Simulation summary

| compound | space group | system | theory | remark | result |
|---|---|---|---|---|---|
| GaAlSb2 | #115 | Na at an interstitial site (Na_{i}), ordered compound, μ_i set to the pure elements | r²SCAN+rVV10 with HSE06 band edges | a lower state may be missing; not checked against measurements | defect formation energy at mid-gap -0.01 eV; energetically most favorable charge state, Fermi level halfway between VBM and CBM 1 e |
| InAl3P4 | #215 | Ni at an interstitial site (Ni_{i}), ordered compound, μ_i set to the pure elements | hybrid DFT (HSE06) | a lower state may be missing; a hybrid suits this metal reservoir poorly; not checked against measurements | defect formation energy at mid-gap 0.82 eV; energetically most favorable charge state, Fermi level halfway between VBM and CBM 0.00 e; charge-state +2 formation energy (E_F at the VB maximum) -0.38 eV; charge-state +1 formation energy (E_F at the VB maximum) -0.36 eV; charge-state 0 formation energy (E_F at the VB maximum) 0.82 eV |
| InAlP2 | #115 | Mo at the Al position (Mo_{Al}), using elemental reference phases for the atomic chemical potentials | r²SCAN with HSE06 band edges | not checked against measurements | defect formation energy at mid-gap 2.77 eV; energetically most favorable charge state, Fermi level halfway between VBM and CBM 1 e |
| rhombohedral Sb2Te3 | #166 | Pt at the Sb position (Pt_{Sb}), using elemental reference phases for the atomic chemical potentials | rev-vdW-DF2 with HSE06 band edges | an unsure finite-size correction; a lower state may be missing; not checked against measurements | defect formation energy at mid-gap 0.34 eV; energetically most favorable charge state, Fermi level halfway between VBM and CBM -1 e |
| HfZrO4 | #2 | K at an interstitial site (K_{i}), ordered compound, μ_i set to the pure elements | r²SCAN with HSE06 band edges | a lower state may be missing; not checked against measurements | defect formation energy at mid-gap 4.01 eV; energetically most favorable charge state, Fermi level halfway between VBM and CBM 1 e |
| Al2SbAs | #115 | N at an interstitial site (N_{i}), ordered compound, μ_i set to the pure elements | rev-vdW-DF2 with HSE06 band edges | a lower state may be missing; not checked against measurements | defect formation energy at mid-gap 1.05 eV; energetically most favorable charge state, Fermi level halfway between VBM and CBM 0.00 e |
| BiSbTe3 | #10 | Sn at the Bi position (Sn_{Bi}), ordered compound, μ_i set to the pure elements | hybrid DFT (HSE06) | an unsure finite-size correction; not checked against measurements | defect formation energy at mid-gap -0.01 eV; energetically most favorable charge state, Fermi level halfway between VBM and CBM -1 e; charge-state -1 formation energy (E_F at the VB maximum) 0.31 eV |
| rhombohedral Bi2Te3 | - | Be at the Bi position (Be_{Bi}), using elemental reference phases for the atomic chemical potentials | hybrid DFT (HSE06) | not checked against measurements | defect formation energy at mid-gap 0.50 eV; energetically most favorable charge state, Fermi level halfway between VBM and CBM -1 e; charge-state -1 formation energy (E_F at the VB maximum) 0.93 eV |
| Aurivillius-phase SrBi2Ta2O9 | #36 | Al at the Sr position (Al_{Sr}), using elemental reference phases for the atomic chemical potentials | hybrid DFT (HSE06) | not checked against measurements | defect formation energy at mid-gap 1.58 eV; energetically most favorable charge state, Fermi level halfway between VBM and CBM 1 e; charge-state +1 formation energy (E_F at the VB maximum) -0.30 eV |
| Al8SbAs7 | #216 | Mg at the Al position (Mg_{Al}), ordered alloy, 16e site, 3 As + 1 Sb neighbours at a mean 2.49 Å, pure elements as reservoirs | r²SCAN with HSE06 band edges | not checked against measurements | defect formation energy at mid-gap 0.53 eV; energetically most favorable charge state, Fermi level halfway between VBM and CBM -1 e |
| InAl7N8 | #8 | Pd at the In position (Pd_{In}), ordered compound, μ_i set to the pure elements | hybrid DFT (HSE06) | a hybrid suits this metal reservoir poorly; not checked against measurements | defect formation energy at mid-gap 3.48 eV; energetically most favorable charge state, Fermi level halfway between VBM and CBM 0.00 e; charge-state +2 formation energy (E_F at the VB maximum) 2.21 eV; charge-state +1 formation energy (E_F at the VB maximum) 2.43 eV; charge-state 0 formation energy (E_F at the VB maximum) 3.48 eV; charge-state -1 formation energy (E_F at the VB maximum) 6.02 eV |
| galena (PbS) | - | F at an interstitial site (F_{i}), using elemental reference phases for the atomic chemical potentials | hybrid DFT (HSE06) | a lower state may be missing; not checked against measurements | defect formation energy at mid-gap -2.27 eV; energetically most favorable charge state, Fermi level halfway between VBM and CBM -1 e; charge-state -1 formation energy (E_F at the VB maximum) -1.87 eV |